A (0001) surface slab of Rh2Pd3 (approximately 11 Å thick, {111} in cubic notation, with copper replacing the outermost rhodium) was studied in LDA, where its density of states within about 0.2 eV of the Fermi energy equals 1.143 states/eV per atom.
Within r²SCAN, Ag2PdO2(0 1 0) (space group Immm) (slab thickness = 9.0 Å) is found to have a work function of 4.91 eV.